When Hf on Al's site next to Ti on Al's site in wurtzite AlN in P63mc (charge 0, spin 1, about C1 symmetry, nucleus: N with 3 Al at 1.88 to 1.90 Å and 1 Hf at 2.09 Å, 4.8 Å from the atom with the most spin) is calculated with r2SCAN on HSE06 geometries, the ¹⁴N nuclear quadrupole coupling constant is -0.80 MHz and the Voronoi spin population of the atom is 0.031 electrons.